Calculated properties

Crystal & Space group & Method & ΔHf [eV per atom] \\
\hline
Li3Cr3Te4I4 & R3m & r²SCAN & -0.75 \\
scandium vanadium oxide (ScV3O6) & P1 & r²SCAN+U & -2.85 \\
potassium tantalum selenide (KTaSe3) & P63mc & r²SCAN & -1.09 \\
Ti4Nb2C3I6 & C2/m & r²SCAN+D4 & -0.73 \\
KAgH2 & I4/mcm & r²SCAN+rVV10 & -0.11 \\
KSnF5 & Cmcm & GGA-PBE & -2.59 \\
ScVGe & I4/mmm & r²SCAN & -0.65 \\
rubidium sodium iodide (Rb5NaI4) & I4/m & r²SCAN+rVV10 & -1.29 \\
Cr(AsF6)F2 & C2/c & r²SCAN+U+rVV10 & -2.51 \\
barium aluminum silicide (BaAl2Si4) & Cmc21 & r²SCAN+D3 & -0.22 \\
intermetallic Gd3CoGa5 & P-62m & r²SCAN & -0.62 \\
intermetallic Sm4Pt7Al6 & Im-3m & GGA-PBE & -1.06 \\
intermetallic ReRu & Pmma & r²SCAN & -0.10 \\
intermetallic Mn4RuPd3 & I4/mmm & r²SCAN & -0.36 \\
SiIF3 & P21/m & r²SCAN+D4 & -2.62 \\
sodium calcium ruthenium silicide (NaCa2Ru2Si2) & I4/mmm & r²SCAN & -0.59 \\